First-principles data

With DFT-PBE, we obtain for La2AlRhS6 (P21/c) a magnetization M of 0.0 μB/atom.

With r2SCAN+rVV10, we obtain for FrCsTe (Pnma) a magnetization M of 0.0 μB/atom.